Simulation summary

isolated Pd adatom on single-layer MoS2
functional: r²SCAN+rVV10
shortest adatom–S bond length at the saddle point of the hop with the lowest activation energy: 2.30 Å
height above the topmost atom of the clean surface at the saddle point of the lowest-barrier hop: 1.61 Å
Bader charge at the saddle point of the lowest-barrier hop: 0.22 e
magnitude of the adatom's Hirshfeld spin moment at the transition state of the lowest-barrier hop: 0.00 μB

Mn/1T-HfS2 monolayer (single adatom)
functional: r²SCAN+rVV10
remark: may depend on the cell and k-mesh
shortest adatom–S bond length at the saddle point of the hop with the lowest activation energy: 2.24 Å
height above the topmost atom of the clean surface at the saddle point of the lowest-barrier hop: 1.09 Å
Bader charge at the saddle point of the lowest-barrier hop: 0.96 e
magnitude of the adatom's Hirshfeld spin moment at the transition state of the lowest-barrier hop: 4.14 μB